{"compound": "SnSSe", "space_group": "Cm", "system": "sheet, 2 layers", "method": "PBE+D3(BJ)", "remark": "doubtful", "electron effective mass m* [m_0]": 0.34}
{"compound": "MgPd5P", "space_group": "P4/mmm", "system": "substitutional Cd impurity at the Mg site (Cd_Mg), 1 in 4", "method": "DFT-PBEsol", "ΔE_sub [eV]": 1.0}
{"compound": "Th2SiGe(010) surface", "space_group": "Pmc21", "system": "5.9 Å film", "method": "DFT-PBEsol", "surface energy per unit area [J/m^2]": 1.5}
{"compound": "Na6AsPSe8", "space_group": "P-4", "system": "neutral vacant Na site (Va_Na) (site 1 of 4), 32-atom cell, from the pure elements", "method": "DFT (LDA)", "remark": "doubtful: it includes the strain energy of another functional's geometry", "E_f [eV]": 2.7}
{"compound": "guanajuatite (Bi2Se3)", "system": "(100) surface, 5.8 Å film", "measured": "bulk Bi2Se3 (tetradymite type, R-3m): band gap 0.28 eV", "method": "PBE+D3(BJ)", "calculated electronic band gap [eV]": 1.0}
{"compound": "PtPdSi", "space_group": "F-43m", "system": "substitutional Au impurity at the Pd site (Au_Pd), 1 in 8", "method": "PET-OMAD-S (machine-learned potential)", "ΔE_sub [eV]": 1.4}
{"compound": "Ni2AgSn", "space_group": "Fm-3m", "system": "Li substituting for Ni, 1 in 16", "method": "DFT-PBE", "lattice parameter a [Å]": 6.203, "average distance from the dopant site to its 8 nearest neighbors [Å]": 2.705, "ΔV/V (per-atom volumes) [%]": 0.517}
{"compound": "Ru2Pt(010) surface", "space_group": "Immm", "system": "3.8 Å film", "method": "DFT-r2SCAN", "surface energy per unit area [J/m^2]": 2.9}